{"formula": "3C-SiC", "sg": "F-43m, No. 216", "case": "complex of a silicon-site vacancy and an oxygen atom occupying a carbon lattice site, 3C polytype, charge -1, spin 1/2, about Cs symmetry, nucleus: Si with 4 C at 1.88 to 1.89 Å, 4.63 Å from the atom with the most spin, mean of 2 alike", "xc": "PBEsol on HSE06 geometries", "remark": "not a gapped ground state in this method", "Voronoi spin population of the atom [electrons]": 0.003}
{"formula": "diamond cubic Si", "case": "complex of a zinc substitutional and an indium substitutional, charge 0, spin 1/2, about Cs symmetry, nucleus: Si with 4 Si at 2.35 to 2.36 Å, 3.79 Å from the atom with the most spin, mean of 2 alike", "xc": "DD-PBE0 on HSE06 geometries", "remark": "the cell is far too small for this state", "Voronoi spin population of the atom [electrons]": 0.019}
{"formula": "baddeleyite-type HfO2", "case": "complex of fluorine at an interstitial site and a fluorine atom occupying an oxygen lattice site, charge -1, spin 1/2, on the O site with 3 Hf at a mean 2.08 Å, about C1 symmetry, nucleus: Hf with 7 O at 2.07 to 2.30 Å, 3.27 Å from the atom with the most spin", "xc": "r2SCAN on HSE06 geometries", "Voronoi spin population of the atom [electrons]": 0.173}
{"formula": "beta-Si3N4", "sg": "P63/m, No. 176", "case": "complex of a nitrogen-site vacancy and a carbon atom occupying a nitrogen lattice site, charge +1, spin 1/2, on the N site with 3 Si at a mean 1.74 Å and the N site with 3 Si at a mean 1.74 Å, about C1 symmetry, nucleus: Si with 2 N at 1.74 Å and 1 C at 1.85 Å, 1.85 Å from the atom with the most spin", "xc": "HSE06", "remark": "this charge is never the stable one", "Voronoi spin population of the atom [electrons]": 0.005, "local s-channel spin population (PAW-sphere projection) [electrons]": -0.004, "p contribution to the site's PAW-sphere spin magnetisation [electrons]": -0.008, "d-orbital spin population in the atom's PAW sphere [electrons]": 0.007}
{"formula": "alpha-quartz SiO2", "case": "nitrogen at an interstitial site, charge 0, spin 1/2, about C1 symmetry, nucleus: Si with 3 O at 1.60 to 1.61 Å and 1 N at 1.74 Å, 2.41 Å from the atom with the most spin", "xc": "HSE06", "Voronoi spin population of the atom [electrons]": 0.011, "local s-channel spin population (PAW-sphere projection) [electrons]": -0.002, "d-orbital spin population in the atom's PAW sphere [electrons]": 0.005}
{"formula": "α-Al2O3", "sg": "R-3c", "case": "Si on Al's site next to a vacancy of O, charge 0, spin 1/2, about C1 symmetry, nucleus: Si with 3 O at 1.78 to 1.93 Å, part of the defect and with the most spin", "xc": "HSE06", "remark": "this charge is never the stable one", "Voronoi spin population of the atom [electrons]": 0.251, "local s-channel spin population (PAW-sphere projection) [electrons]": 0.173, "p contribution to the site's PAW-sphere spin magnetisation [electrons]": 0.040}
{"formula": "zinc blende SiGe", "sg": "F-43m, No. 216", "case": "interstitial germanium, an ordered alloy, charge +1, spin 1/2, about Cs symmetry, nucleus: Ge with 3 Si at 2.39 to 2.42 Å and 1 Ge at 2.48 Å, 3.19 Å from the atom with the most spin", "xc": "r2SCAN on HSE06 geometries", "remark": "this charge is never the stable one", "Voronoi spin population of the atom [electrons]": 0.028}
{"formula": "cubic InP", "sg": "F-43m, No. 216", "case": "phosphorus-site vacancy, charge +2, spin 1/2, about C3v symmetry, nucleus: In with 3 P at 2.51 Å, with the most spin, mean of 3 alike", "xc": "r2SCAN on HSE06 geometries", "remark": "this charge is never the stable one", "Voronoi spin population of the atom [electrons]": 0.163}
{"formula": "Si2N2O", "sg": "Cmc21", "case": "vacancy of N, charge 0, spin 1/2, about C1 symmetry, nucleus: Si with 1 O at 1.65 Å and 2 N at 1.77 Å, 2.77 Å from the atom with the most spin", "xc": "DD-PBE0 on HSE06 geometries", "remark": "a lower, rearranged state exists; the state is in doubt", "Voronoi spin population of the atom [electrons]": 0.112}
{"formula": "wurtzite GaN", "case": "complex of fluorine at an interstitial site and a phosphorus atom occupying a nitrogen lattice site, charge 0, spin 1/2, about Cs symmetry, nucleus: N with 4 Ga at 1.93 to 1.98 Å, 3.19 Å from the atom with the most spin", "xc": "r2SCAN on HSE06 geometries", "remark": "this charge is never the stable one", "Voronoi spin population of the atom [electrons]": 0.095}